DFT results

r2SCAN predicts that a disordered solid solution of Al0.75Mn0.25B2 in P6/mmm, hexagonal has a volume of 8.4 Å³/atom.
HSE06 predicts that Nb_Cu in NbCuS3 in Pnma, orthorhombic (remark: further charges may be stable) has a transition level above valence band (+3/+1) of 0.50 eV, a transition level below conduction band (+3/+1) of 0.52 eV, a transition level above valence band (+1/0) of 0.71 eV and a transition level below conduction band (+1/0) of 0.31 eV.
r2SCAN predicts that the (111) face of antiperovskite manganese copper nitride (terminated by a half-occupied layer of N, with Mn3Cu beneath) has a work function of 4.64 eV.
r2SCAN gives the (10-1) surface of CuPt2S4 in P2/m (ending in Cu over 2 S, from the bulk band edges) an electron affinity of 5.25 eV.
r2SCAN+rVV10 gives a random alloy of Pb0.743Cd0.257Se in Fm-3m a mean nearest neighbour distances (Pb–Se) of 3.05 Å and a mean nearest neighbour distances (Cd–Se) of 2.90 Å.
HSE06 gives La_Ba in SnBa5Te6 in C2/m, monoclinic (2a position with (x, y, z) = (0, 0, 0)) a transition level above valence band (+1/0) of 2.30 eV and a transition level below conduction band (+1/0) of 0.00 eV.
r2SCAN with HSE06 band edges predicts that N_P in CoP2 (cobalt diphosphide) in P2_1/c, monoclinic (4e site, x = 0.16, y = 0.13, z = 0.82, in the growth limit that most favours the defect) (remark: further charges may be stable) has a formation energy with Fermi level at valence band top (charge 0) of 2.47 eV.
r2SCAN predicts that the (20-1) face of Ir2Mn in Cm, monoclinic (Mn2Ir-terminated, with 3 Ir beneath and, on the other side, terminated by 3 Ir, with Mn2Ir beneath) has a mean surface energy of 2.22 J/m² and a mean tensile surface stress averaged over directions of 3.8 N/m.